Calculated properties

At the DFT-r2SCAN level, SrCu(OH)4·H2O in #13 shows a formation energy of -1.4 eV per atom. According to DFT-r2SCAN, TlHg3 in #221 has a Re(ε) at 633 nm of 1.3 and an imaginary part of the dielectric constant at a wavelength of 633 nm of 9.4. According to DFT-r2SCAN, Rh4BaNaP4 in #65 has an electronic DOS at the Fermi energy of 0.34 per eV per atom. At the r2SCAN + SOC level, C7H7ClO4 in #2 shows a magnitude of the valence-band spin splitting of 0.00 meV, a k-linear spin-splitting coefficient of the valence band of 0.00 eV Å, an energy separation of the spin-split conduction bands of 0.00 meV and a conduction-band spin-splitting coefficient α of 0.00 eV Å.